Simulation summary

We ran r2SCAN+rVV10 on initially bare WO3(001) (monoclinic phase), 0.9 O/nm² exchanged, 2 Br in for every O out (1.08 nm^2 surface supercell) and found that its valence band edge of the top half of the slab, referenced to the vacuum level is -7.36 eV and its lowest unoccupied state in the upper half of the slab, referenced to the vacuum level is -6.68 eV. When a rearranged form of bare monoclinic ZrO2(001), after replacing 11.2 O per nm² by S (1.07 nm² cell) is calculated with r2SCAN+rVV10 (remark: a rebuilt layer, which a real surface needn't reach), the valence band edge of the top half of the slab, referenced to the vacuum level is -7.10 eV and the lowest unoccupied state in the upper half of the slab, referenced to the vacuum level is -5.35 eV. When diamond(100)-(2×1):H (one H on each dimer atom) with 3.0 HCl/nm² adsorbed (1.01 nm^2 surface supercell) is calculated with r2SCAN+rVV10 (remark: a rebuilt layer, which a real surface needn't reach; this method missed its lab check on level shifts), the valence band edge of the top half of the slab, referenced to the vacuum level is -5.13 eV and the lowest unoccupied state in the upper half of the slab, referenced to the vacuum level is -1.23 eV. When a rearranged form of bare β-Si3N4(0001), after adsorbing 5.3 Cl per nm² (1.50 nm² cell) is calculated with r2SCAN+rVV10 (remark: a rebuilt layer, which a real surface needn't reach), the valence band edge of the top half of the slab, referenced to the vacuum level is -6.71 eV and the lowest unoccupied state in the upper half of the slab, referenced to the vacuum level is -5.70 eV.